Relaxed structures from a DFT study of a Si dangling bond (backed by three O) near the interface of SiO2 on Si(110)

They can include metastable forms and reference structures, such as a clean host or a free molecule. Learned potentials proposed many of the starting structures, and made any amorphous part.

A reaction's end (H8NO73Si152, net moment 1 μB), relaxed in HSE06:
234
Lattice="10.8886 0 0 0 11.5491 0 -0.1241 0.8352 31.0585" pbc="T T T"
Si 1.519 4.081 0.565
Si 1.532 0.316 0.672
Si 7.937 2.166 0.681
Si 2.858 6.03 0.718
Si 7.957 6.102 0.658
Si 1.449 7.895 0.666
Si 2.739 9.863 0.741
Si 2.922 2.206 0.818
Si 8.052 9.931 0.813
Si 6.624 0.224 0.857
Si 6.686 4.143 0.876
Si 6.667 8.04 0.875
Si 0.013 0.293 2.519
Si 9.509 2.198 2.473
Si 0.022 4.117 2.453
Si 9.52 6.045 2.462
Si -0.004 7.961 2.543
Si 9.537 9.906 2.622
Si 4.068 6.04 2.729
Si 3.996 9.883 2.727
Si 5.349 0.248 2.789
Si 4.074 2.214 2.825
Si 5.412 4.13 2.808
Si 5.376 7.993 2.798
Si 1.295 0.281 4.524
Si 8.185 2.194 4.474
Si 1.286 4.128 4.485
Si 8.194 6.045 4.468
Si 1.295 7.965 4.53
Si 6.824 0.267 4.592
Si 2.635 2.208 4.633
Si 6.845 4.125 4.618
Si 2.649 6.044 4.577
Si 6.832 7.969 4.611
Si 2.633 9.896 4.601
Si 8.185 9.897 4.562
Si 9.501 2.195 6.432
Si 10.849 4.125 6.432
Si 9.5 6.051 6.433
Si 5.423 0.274 6.485
Si 10.854 0.274 6.465
Si 4.059 2.202 6.5
Si 5.431 4.123 6.497
Si 4.058 6.043 6.469
Si 5.425 7.969 6.498
Si 10.856 7.968 6.471
Si 4.057 9.896 6.481
Si 9.509 9.895 6.494
Si 1.346 0.271 8.38
Si 6.773 0.272 8.404
Si 2.701 2.2 8.409
Si 8.132 2.197 8.357
Si 1.339 4.123 8.354
Si 6.777 4.123 8.413
Si 2.704 6.045 8.389
Si 8.131 6.051 8.357
Si 1.347 7.969 8.385
Si 6.77 7.972 8.423
Si 2.707 9.895 8.409
Si 8.13 9.895 8.399
Si 4.056 2.197 10.327
Si 9.504 2.194 10.27
Si -0.03 4.125 10.271
Si 5.415 4.123 10.327
Si 4.059 6.048 10.312
Si 9.502 6.052 10.27
Si -0.018 7.971 10.307
Si 5.418 7.973 10.349
Si 4.057 9.894 10.34
Si 9.509 9.892 10.303
Si -0.025 11.818 10.297
Si 5.414 11.819 10.322
Si 2.674 2.195 12.225
Si 8.139 2.192 12.189
Si 1.328 4.13 12.195
Si 6.788 4.124 12.23
Si 2.694 6.051 12.222
Si 8.145 6.053 12.193
Si 1.334 7.974 12.245
Si 8.157 9.893 12.226
Si 1.328 11.811 12.228
Si 6.789 11.807 12.224
Si 6.786 7.981 12.269
Si 2.696 9.896 12.265
Si 4.069 2.178 14.11
Si 9.52 2.187 14.085
Si -0.031 4.12 14.111
Si 5.406 4.11 14.135
Si 4.082 6.067 14.121
Si 9.5 6.059 14.106
Si 5.415 11.816 14.132
Si -0.021 7.973 14.178
Si 5.415 7.992 14.199
Si 4.036 9.899 14.212
Si 9.498 9.886 14.158
Si -0.025 11.811 14.153
Si 1.463 4.101 15.931
Si 2.772 2.159 16.048
Si 8.204 2.193 16.008
Si 6.784 4.089 16.031
Si 2.714 6.063 16.013
Si 8.063 6.051 15.96
Si 8.074 9.901 16.035
Si 6.779 11.848 16.039
Si 1.299 7.963 16.142
Si 1.327 11.844 16.087
Si 6.699 7.986 16.183
Si 2.669 9.894 16.164
Si 0.166 4.188 17.82
Si 9.495 5.933 17.77
Si 9.633 2.325 17.9
Si 4.028 5.973 17.949
Si 9.42 9.961 17.931
Si 4.125 2.176 17.986
Si 5.459 4.103 17.983
Si 10.671 7.955 17.98
Si -0.046 11.82 18.017
Si 5.457 11.79 17.984
Si 5.273 7.932 18.152
Si 3.983 9.974 18.155
O 8.601 2.76 19.112
O 8.587 5.508 19.085
H 3.222 2.19 19.174
O 0.984 4.332 19.257
O 3.094 5.91 19.297
O 8.545 10.098 19.324
O 6.434 11.701 19.305
O 6.376 4.12 19.359
O 0.854 11.614 19.38
O 3.121 10.3 19.535
O 6.072 7.655 19.582
Si 7.959 4.137 19.676
Si 1.887 5.316 20.177
Si 7.439 10.843 20.228
Si 0.269 7.91 20.266
Si 1.749 10.658 20.336
O 1.03 6.556 20.748
O 1.047 9.258 20.707
H 9.837 7.926 20.918
Si 6.121 8.176 21.106
O 6.669 9.693 21.059
O 8.293 4.136 21.23
O 8.094 11.883 21.276
O 2.461 4.487 21.425
O 1.902 11.437 21.735
O 4.653 8.211 21.797
O 7.006 7.208 22.072
O 3.03 2.077 22.345
O 4.911 3.933 22.305
Si 3.315 3.66 22.483
Si 8.706 4.592 22.699
Si 7.679 0.801 22.768
O 6.591 1.986 22.751
O 9.18 6.141 22.803
Si 2.036 0.953 22.936
O 9.925 3.687 23.223
Si 6.056 3.39 23.323
Si 8.109 7.267 23.278
O 0.659 1.643 23.445
Si 4.47 8.318 23.402
O 7.328 4.363 23.542
O 8.426 8.855 23.452
O 6.984 11.112 23.495
O 8.993 1.244 23.576
O 3.273 9.311 23.764
Si 10.165 2.273 23.964
O 2.907 4.03 24.014
O 4.084 6.855 23.992
O 5.847 8.868 24.064
Si 7.235 9.699 24.195
O 2.659 11.771 24.245
O 0.909 9.783 24.648
O 5.312 3.241 24.766
O 7.812 6.834 24.831
Si 2.448 10.25 24.778
H 0.217 10.203 25.163
Si 3.871 3.771 25.295
Si 3.551 6.648 25.511
O 10.079 2.538 25.571
O 1.951 6.865 25.615
H 5.546 1.03 25.67
O 7.614 9.972 25.735
H 9.919 11.313 25.881
O 10.245 7.144 25.952
O 9.019 4.88 26.135
O 3.987 5.189 26.055
Si 8.772 6.479 26.087
N 6.324 0.841 26.274
O 3.256 2.649 26.264
O 2.994 10.083 26.301
O 4.279 7.767 26.391
H 6.848 1.664 26.516
Si 0.78 7.061 26.704
Si 9.465 3.461 26.753
Si 6.741 10.866 26.799
Si 4.081 9.194 27.11
O 5.441 9.996 27.101
O 8.08 7.048 27.43
O 8.153 2.816 27.475
O 1.399 1.328 27.615
O 1.026 8.374 27.607
Si 2.671 2.313 27.72
O 0.853 5.853 27.759
O 10.512 3.626 27.971
O 7.564 10.97 28.179
O 2.204 3.69 28.435
O 9.921 12.063 28.422
O 9.732 9.463 28.507
O 3.77 1.548 28.624
Si 0.817 4.503 28.608
O 3.793 8.816 28.663
Si 7.488 3.381 28.848
O 7.448 4.972 28.775
Si 7.409 6.57 28.81
Si 0.407 9.199 28.835
Si 0.598 12.139 28.802
O 5.958 2.902 28.93
O 5.882 7.101 28.899
O 1.163 10.629 28.938
Si 8.968 10.836 28.898
Si 4.815 2.096 29.721
Si 4.734 7.951 29.665
O 8.278 7.038 30.108
O 0.74 1.34 30.225
O 8.336 2.92 30.156
O 0.587 4.825 30.175
O 0.541 8.499 30.282
O 3.767 6.947 30.486
O 8.824 10.87 30.499
O 5.522 0.922 30.574
O 3.992 3.051 30.732
O 5.492 8.969 30.663
H 3.563 10.719 30.664
H 5.6 5.017 30.807
